Relaxed structures from a DFT study of interstitial F at the Si core of the 30° Shockley partial in SiC (F-43m)

They can include metastable forms and reference structures, such as a clean host or a free molecule. Learned potentials proposed many of the starting structures, and made any amorphous part.

The defect in the perfect supercell (C288FSi288, charge -1), relaxed in r2SCAN:
577
Lattice="16.0065 -15.0911 0 16.0065 15.0911 0 0 0 12.3218" pbc="T T T"
Si 15.118 -12.577 1.537
C 15.117 -10.691 1.537
C 20.449 -10.699 1.537
Si 11.559 -10.062 1.537
Si 16.895 -10.063 1.537
C 11.559 -8.176 1.537
C 16.892 -8.178 1.537
C 22.22 -8.193 1.537
Si 8.002 -7.547 1.537
Si 13.337 -7.548 1.537
Si 18.672 -7.549 1.537
C 8.003 -5.661 1.537
C 13.336 -5.662 1.537
C 18.665 -5.663 1.539
Si 9.781 -5.033 1.537
Si 15.115 -5.034 1.537
Si 20.447 -5.034 1.538
Si 25.793 -5.036 1.54
C 4.448 -3.146 1.537
C 9.781 -3.147 1.537
C 15.114 -3.148 1.537
C 20.434 -3.146 1.545
Si 6.226 -2.518 1.537
Si 11.56 -2.519 1.537
Si 16.894 -2.519 1.537
Si 22.211 -2.504 1.538
C 0.892 -0.631 1.538
C 6.226 -0.633 1.537
C 11.561 -0.634 1.537
C 16.895 -0.632 1.537
C 22.224 -0.615 1.545
C 27.578 -0.615 1.537
Si 2.668 -0.003 1.537
Si 8.004 -0.004 1.537
Si 13.339 -0.005 1.537
Si 18.675 -0.004 1.537
Si 24.008 0.002 1.537
Si 29.349 0.003 1.536
C 2.667 1.882 1.537
C 8.004 1.88 1.537
C 13.34 1.88 1.537
C 18.674 1.884 1.537
C 24.007 1.893 1.539
C 29.349 1.89 1.537
Si 4.445 2.51 1.537
Si 9.783 2.51 1.537
Si 15.118 2.511 1.537
Si 20.453 2.514 1.537
Si 25.787 2.515 1.537
C 9.784 4.392 1.538
C 15.119 4.397 1.537
C 20.452 4.402 1.537
C 25.787 4.403 1.538
Si 6.221 5.022 1.536
Si 11.563 5.021 1.541
Si 16.896 5.028 1.537
Si 22.23 5.03 1.537
C 11.568 6.896 1.545
C 16.898 6.914 1.537
C 22.231 6.917 1.537
Si 13.341 7.541 1.54
Si 18.675 7.544 1.537
C 13.358 9.427 1.545
C 18.678 9.43 1.537
Si 15.124 10.057 1.541
Si 20.454 10.059 1.537
C 15.124 11.945 1.538
Si 16.898 12.573 1.537
C 23.967 -5.723 1.608
C 25.832 -3.086 1.608
Si 27.58 -2.504 1.552
Si 7.995 7.525 1.552
C 16.007 -13.207 3.078
Si 17.785 -12.579 3.078
C 12.448 -10.69 3.078
C 17.783 -10.693 3.078
Si 14.226 -10.063 3.077
Si 19.562 -10.064 3.077
C 8.891 -8.175 3.078
C 14.225 -8.177 3.078
C 19.559 -8.179 3.078
Si 10.67 -7.548 3.078
Si 16.004 -7.549 3.077
Si 21.34 -7.548 3.076
C 10.669 -5.662 3.077
C 16.001 -5.663 3.078
C 21.324 -5.663 3.085
Si 7.114 -5.032 3.077
Si 12.448 -5.034 3.077
Si 17.78 -5.034 3.078
Si 23.11 -5.045 3.093
C 7.115 -3.147 3.077
C 12.448 -3.148 3.077
C 17.776 -3.147 3.08
C 23.118 -3.146 3.076
C 28.474 -3.147 3.086
Si 3.559 -2.517 3.078
Si 8.893 -2.518 3.077
Si 14.227 -2.52 3.077
Si 19.556 -2.519 3.08
Si 24.906 -2.504 3.093
C 3.559 -0.632 3.078
C 8.893 -0.634 3.078
C 14.228 -0.634 3.077
C 19.56 -0.629 3.079
C 24.893 -0.615 3.085
C 30.239 -0.63 3.078
Si 0.001 -0.003 3.078
Si 5.336 -0.003 3.078
Si 10.672 -0.005 3.077
Si 16.006 -0.004 3.077
Si 21.34 0.004 3.08
Si 26.676 -0.001 3.076
C 5.336 1.882 3.078
C 10.673 1.879 3.078
C 16.007 1.882 3.077
C 21.338 1.891 3.08
C 26.677 1.889 3.078
Si 7.115 2.511 3.078
Si 12.452 2.508 3.078
Si 17.785 2.512 3.077
Si 23.119 2.517 3.078
Si 28.455 2.513 3.077
C 7.114 4.394 3.078
C 12.454 4.39 3.08
C 17.786 4.399 3.077
C 23.119 4.404 3.078
Si 8.897 5.021 3.08
Si 14.23 5.025 3.078
Si 19.563 5.029 3.077
Si 24.898 5.029 3.078
C 8.899 6.897 3.085
C 14.233 6.91 3.079
C 19.564 6.916 3.077
Si 10.675 7.539 3.079
Si 16.009 7.542 3.078
Si 21.342 7.545 3.077
C 10.683 9.421 3.09
C 16.016 9.428 3.08
C 21.344 9.431 3.077
Si 12.454 10.056 3.08
Si 17.789 10.058 3.079
C 17.79 11.945 3.078
Si 14.235 12.571 3.081
Si 15.116 -12.579 4.617
C 15.116 -10.693 4.618
C 20.453 -10.693 4.618
Si 11.558 -10.063 4.618
Si 16.895 -10.064 4.618
C 11.558 -8.177 4.618
C 16.892 -8.178 4.618
C 22.231 -8.178 4.617
Si 8.002 -7.547 4.617
Si 13.336 -7.549 4.618
Si 18.672 -7.548 4.618
C 8.003 -5.661 4.617
C 13.335 -5.663 4.618
C 18.665 -5.662 4.62
C 24.01 -5.663 4.629
Si 9.781 -5.033 4.617
Si 15.113 -5.034 4.617
Si 20.445 -5.033 4.619
Si 25.791 -5.035 4.618
C 4.449 -3.146 4.617
C 9.781 -3.148 4.618
C 15.113 -3.148 4.618
C 20.447 -3.145 4.619
C 25.789 -3.146 4.629
Si 6.226 -2.517 4.617
Si 11.56 -2.52 4.617
Si 16.892 -2.519 4.618
Si 22.231 -2.518 4.614
Si 27.568 -2.522 4.618
C 0.892 -0.631 4.618
C 6.226 -0.632 4.618
C 11.561 -0.635 4.617
C 16.893 -0.632 4.618
C 22.227 -0.627 4.619
C 27.567 -0.631 4.617
Si 2.669 -0.002 4.618
Si 8.005 -0.003 4.618
Si 13.339 -0.006 4.618
Si 18.673 -0.002 4.617
Si 24.006 0.004 4.619
Si 29.344 -0.005 4.617
C 2.669 1.884 4.618
C 8.005 1.881 4.618
C 13.341 1.878 4.618
C 18.672 1.885 4.618
C 24.006 1.892 4.62
C 29.345 1.884 4.618
Si 4.447 2.513 4.618
Si 9.784 2.508 4.619
Si 15.118 2.51 4.617
Si 20.451 2.516 4.618
Si 25.786 2.514 4.618
C 9.786 4.39 4.62
C 15.12 4.396 4.618
C 20.451 4.403 4.618
C 25.786 4.402 4.618
Si 6.226 5.029 4.617
Si 11.564 5.023 4.619
Si 16.897 5.027 4.618
Si 22.23 5.031 4.617
C 11.566 6.906 4.62
C 16.899 6.913 4.618
C 22.231 6.918 4.617
Si 8.007 7.543 4.618
Si 13.342 7.541 4.619
Si 18.676 7.544 4.618
C 13.348 9.426 4.62
C 18.68 9.43 4.618
Si 15.122 10.056 4.619
Si 20.455 10.059 4.618
C 15.127 11.944 4.62
Si 16.9 12.573 4.619
C 16.007 -13.207 6.158
Si 17.785 -12.578 6.158
C 12.448 -10.692 6.158
C 17.784 -10.692 6.158
Si 14.226 -10.064 6.158
Si 19.564 -10.062 6.158
C 8.891 -8.175 6.158
C 14.225 -8.178 6.158
C 19.562 -8.177 6.158
Si 10.669 -7.548 6.158
Si 16.004 -7.549 6.158
Si 21.343 -7.546 6.158
C 10.669 -5.662 6.158
C 16 -5.663 6.158
C 21.337 -5.661 6.157
Si 7.115 -5.032 6.158
Si 12.447 -5.034 6.158
Si 17.778 -5.033 6.158
Si 23.122 -5.032 6.157
C 7.115 -3.147 6.158
C 12.447 -3.149 6.158
C 17.78 -3.146 6.158
C 23.116 -3.144 6.157
C 28.462 -3.148 6.158
Si 3.56 -2.517 6.158
Si 8.893 -2.518 6.158
Si 14.226 -2.52 6.158
Si 19.561 -2.517 6.157
Si 24.898 -2.52 6.157
C 3.559 -0.631 6.158
C 8.894 -0.634 6.158
C 14.227 -0.634 6.158
C 19.559 -0.629 6.157
C 24.896 -0.628 6.157
C 30.236 -0.632 6.158
Si 5.337 -0.002 6.158
Si 10.673 -0.006 6.158
Si 16.006 -0.004 6.158
Si 21.34 -0.002 6.157
Si 26.675 -0.005 6.158
C 5.337 1.883 6.158
C 10.674 1.877 6.158
C 16.006 1.882 6.158
C 21.339 1.888 6.158
C 26.676 1.885 6.158
Si 7.116 2.513 6.158
Si 12.452 2.508 6.158
Si 17.785 2.513 6.158
Si 23.117 2.518 6.158
Si 28.454 2.511 6.158
C 7.115 4.397 6.158
C 12.454 4.392 6.158
C 17.786 4.399 6.158
C 23.118 4.405 6.158
Si 8.896 5.026 6.158
Si 14.23 5.025 6.158
Si 19.563 5.03 6.158
Si 24.897 5.029 6.158
C 8.896 6.909 6.157
C 14.234 6.91 6.158
C 19.565 6.916 6.158
Si 10.675 7.541 6.157
Si 16.009 7.542 6.158
Si 21.342 7.545 6.158
C 10.676 9.426 6.157
C 16.014 9.428 6.158
C 21.344 9.431 6.158
Si 12.453 10.055 6.158
Si 17.789 10.058 6.158
C 17.792 11.945 6.158
Si 14.231 12.571 6.158
Si 16.007 15.088 6.158
Si 15.116 -12.579 7.698
C 15.116 -10.693 7.698
C 20.453 -10.693 7.698
Si 11.558 -10.063 7.698
Si 16.895 -10.064 7.698
C 11.558 -8.177 7.698
C 16.892 -8.178 7.697
C 22.231 -8.178 7.698
Si 8.002 -7.547 7.698
Si 13.336 -7.549 7.698
Si 18.672 -7.548 7.698
C 8.003 -5.661 7.698
C 13.335 -5.663 7.698
C 18.665 -5.662 7.695
C 24.009 -5.663 7.686
Si 9.781 -5.033 7.698
Si 15.113 -5.034 7.698
Si 20.445 -5.033 7.696
Si 25.791 -5.035 7.696
C 4.449 -3.146 7.698
C 9.781 -3.148 7.698
C 15.113 -3.148 7.697
C 20.447 -3.145 7.696
C 25.789 -3.146 7.686
Si 6.226 -2.517 7.698
Si 11.56 -2.52 7.698
Si 16.892 -2.519 7.697
Si 22.231 -2.518 7.701
Si 27.568 -2.522 7.697
C 0.892 -0.631 7.698
C 6.226 -0.632 7.698
C 11.561 -0.635 7.698
C 16.893 -0.632 7.698
C 22.227 -0.627 7.696
C 27.567 -0.632 7.698
Si 2.669 -0.002 7.698
Si 8.004 -0.003 7.698
Si 13.339 -0.006 7.698
Si 18.673 -0.002 7.698
Si 24.006 0.004 7.696
Si 29.344 -0.005 7.699
C 2.669 1.884 7.698
C 8.005 1.881 7.698
C 13.341 1.878 7.698
C 18.672 1.885 7.698
C 24.006 1.892 7.695
C 29.345 1.884 7.698
Si 4.447 2.513 7.698
Si 9.784 2.508 7.697
Si 15.118 2.51 7.698
Si 20.451 2.516 7.697
Si 25.786 2.514 7.698
C 9.786 4.39 7.696
C 15.12 4.396 7.698
C 20.451 4.403 7.697
C 25.786 4.402 7.698
Si 6.227 5.029 7.699
Si 11.564 5.023 7.697
Si 16.897 5.027 7.698
Si 22.23 5.031 7.698
C 11.566 6.906 7.695
C 16.899 6.913 7.698
C 22.231 6.917 7.698
Si 8.008 7.543 7.697
Si 13.342 7.541 7.697
Si 18.676 7.544 7.698
C 13.348 9.426 7.695
C 18.68 9.43 7.698
Si 15.122 10.057 7.697
Si 20.455 10.059 7.698
C 15.127 11.944 7.696
Si 16.9 12.573 7.697
C 16.007 -13.207 9.238
Si 17.785 -12.579 9.238
C 12.448 -10.69 9.238
C 17.783 -10.693 9.238
Si 14.226 -10.063 9.238
Si 19.562 -10.064 9.239
C 8.891 -8.175 9.238
C 14.225 -8.177 9.238
C 19.559 -8.179 9.237
Si 10.67 -7.548 9.238
Si 16.004 -7.549 9.238
Si 21.34 -7.548 9.239
C 10.669 -5.662 9.238
C 16.001 -5.663 9.237
C 21.324 -5.663 9.23
Si 7.114 -5.032 9.238
Si 12.448 -5.034 9.238
Si 17.78 -5.034 9.237
Si 23.109 -5.045 9.222
C 7.115 -3.147 9.238
C 12.448 -3.148 9.238
C 17.776 -3.147 9.235
C 23.118 -3.145 9.238
C 28.474 -3.147 9.23
Si 3.559 -2.517 9.238
Si 8.893 -2.518 9.238
Si 14.227 -2.52 9.238
Si 19.556 -2.519 9.235
Si 24.906 -2.504 9.222
C 3.559 -0.632 9.238
C 8.893 -0.634 9.238
C 14.228 -0.634 9.238
C 19.56 -0.629 9.236
C 24.893 -0.615 9.23
C 30.239 -0.63 9.238
Si 0.001 -0.003 9.238
Si 5.336 -0.003 9.238
Si 10.672 -0.005 9.238
Si 16.006 -0.004 9.239
Si 21.34 0.004 9.235
Si 26.676 -0.001 9.239
C 5.336 1.882 9.238
C 10.673 1.879 9.238
C 16.007 1.882 9.239
C 21.338 1.891 9.235
C 26.677 1.889 9.237
Si 7.115 2.511 9.238
Si 12.452 2.508 9.237
Si 17.785 2.512 9.239
Si 23.119 2.517 9.237
Si 28.455 2.513 9.239
C 7.114 4.394 9.238
C 12.454 4.39 9.236
C 17.786 4.399 9.239
C 23.119 4.404 9.238
Si 8.897 5.021 9.235
Si 14.23 5.025 9.238
Si 19.563 5.029 9.238
Si 24.898 5.029 9.238
C 8.899 6.897 9.23
C 14.233 6.91 9.236
C 19.564 6.916 9.239
Si 10.675 7.539 9.235
Si 16.009 7.542 9.238
Si 21.342 7.545 9.239
C 10.683 9.421 9.224
C 16.016 9.428 9.236
C 21.344 9.431 9.239
Si 12.454 10.056 9.236
Si 17.789 10.058 9.237
C 17.79 11.945 9.238
Si 14.235 12.571 9.235
C 23.967 -5.723 10.707
C 25.832 -3.086 10.706
Si 15.118 -12.577 10.778
C 15.117 -10.691 10.778
C 20.449 -10.699 10.778
Si 11.559 -10.062 10.779
Si 16.895 -10.063 10.778
C 11.559 -8.176 10.778
C 16.892 -8.178 10.778
C 22.22 -8.194 10.778
Si 8.002 -7.547 10.778
Si 13.337 -7.548 10.778
Si 18.672 -7.549 10.779
C 8.003 -5.661 10.779
C 13.336 -5.662 10.778
C 18.665 -5.663 10.776
Si 9.781 -5.033 10.779
Si 15.115 -5.034 10.778
Si 20.447 -5.034 10.777
Si 25.792 -5.036 10.773
C 4.448 -3.146 10.779
C 9.781 -3.147 10.779
C 15.114 -3.148 10.778
C 20.434 -3.146 10.77
Si 6.226 -2.518 10.778
Si 11.56 -2.519 10.779
Si 16.894 -2.519 10.778
Si 22.21 -2.504 10.775
Si 27.58 -2.504 10.763
C 0.892 -0.631 10.778
C 6.226 -0.633 10.778
C 11.561 -0.634 10.779
C 16.895 -0.632 10.778
C 22.224 -0.615 10.77
C 27.578 -0.616 10.778
Si 2.668 -0.003 10.778
Si 8.004 -0.004 10.778
Si 13.339 -0.005 10.779
Si 18.675 -0.004 10.778
Si 24.008 0.002 10.777
Si 29.349 0.003 10.779
C 2.667 1.882 10.778
C 8.004 1.88 10.778
C 13.34 1.88 10.778
C 18.674 1.884 10.778
C 24.007 1.893 10.776
C 29.349 1.89 10.778
Si 4.445 2.51 10.779
Si 9.783 2.51 10.779
Si 15.118 2.511 10.779
Si 20.453 2.514 10.778
Si 25.787 2.515 10.779
C 9.784 4.392 10.778
C 15.119 4.397 10.779
C 20.452 4.402 10.778
C 25.787 4.403 10.778
Si 6.221 5.022 10.779
Si 11.563 5.021 10.774
Si 16.896 5.028 10.779
Si 22.23 5.03 10.778
C 11.568 6.896 10.77
C 16.898 6.914 10.779
C 22.231 6.917 10.779
Si 7.995 7.525 10.763
Si 13.341 7.541 10.776
Si 18.675 7.544 10.779
C 13.358 9.427 10.77
C 18.678 9.43 10.778
Si 15.124 10.058 10.775
Si 20.454 10.059 10.779
C 15.124 11.945 10.778
Si 16.898 12.573 10.779
C 16.007 -13.207 12.319
Si 17.784 -12.58 12.319
C 12.449 -10.689 12.319
C 17.782 -10.694 12.319
Si 14.227 -10.062 12.319
Si 19.561 -10.066 12.319
C 8.891 -8.175 12.319
C 14.226 -8.176 12.319
C 19.556 -8.182 12.319
Si 21.338 -7.551 12.319
Si 10.67 -7.548 12.319
Si 16.005 -7.549 12.319
C 10.67 -5.662 12.319
C 16.002 -5.663 12.319
C 21.321 -5.669 12.318
Si 7.114 -5.032 12.319
Si 12.448 -5.034 12.319
Si 17.782 -5.034 12.319
Si 23.114 -5.036 12.318
F 24.899 -4.404 12.318
C 7.115 -3.147 12.319
C 12.448 -3.148 12.319
C 17.779 -3.147 12.319
C 23.035 -3.087 12.318
C 28.459 -3.147 12.319
Si 3.558 -2.518 12.319
Si 8.893 -2.518 12.319
Si 14.227 -2.519 12.319
Si 19.561 -2.52 12.318
Si 24.9 -2.511 12.318
C 3.558 -0.632 12.319
C 8.893 -0.633 12.319
C 14.228 -0.634 12.319
C 19.562 -0.631 12.319
C 24.898 -0.609 12.318
C 30.239 -0.629 12.319
Si 0.001 -0.003 12.319
Si 5.336 -0.003 12.319
Si 10.672 -0.004 12.319
Si 16.007 -0.004 12.319
Si 21.343 0 12.318
Si 26.678 0.002 12.319
C 5.336 1.881 12.319
C 10.672 1.879 12.319
C 16.007 1.882 12.319
C 21.34 1.889 12.319
C 26.679 1.892 12.319
Si 7.115 2.511 12.319
Si 12.451 2.51 12.319
Si 17.785 2.512 12.319
Si 23.12 2.516 12.319
Si 28.456 2.515 12.319
C 7.114 4.393 12.319
C 12.452 4.393 12.319
C 17.785 4.399 12.319
C 23.119 4.404 12.319
Si 8.894 5.029 12.319
Si 14.228 5.027 12.319
Si 19.563 5.029 12.319
Si 24.898 5.029 12.319
C 8.893 6.91 12.318
C 14.23 6.912 12.319
C 19.564 6.915 12.319
Si 10.69 7.525 12.318
Si 16.007 7.543 12.319
Si 21.342 7.544 12.319
C 10.757 9.368 12.318
C 16.012 9.429 12.319
C 21.343 9.431 12.319
Si 12.473 10.045 12.318
Si 17.787 10.058 12.319
C 17.789 11.945 12.319
Si 14.226 12.571 12.319
